We ran PBEsol on diffusion of the pair of substitutional Pt and a vacancy on Ni sites along the Σ3 (111)[1-10] symmetric tilt grain boundary in CsCl-type NiAl (remark: not checked against measurements) and found that its segregation energy referenced to the identical defect in bulk NiAl (negative values favor segregation) is -0.46 eV.
When diffusion of the pair of substitutional S and a vacancy on Ni sites along the coincidence interface of NiAl(110) with N-terminated wurtzite AlN(000-1) (8:11 lattice match, 12.4° rotation, strains of 3.7% and -2.7% in AlN) is calculated with RPBE (remark: the same calculation in r2SCAN missed its lab check; an idealized interface), the segregation energy referenced to the identical defect in bulk NiAl (negative values favor segregation) is -3.36 eV.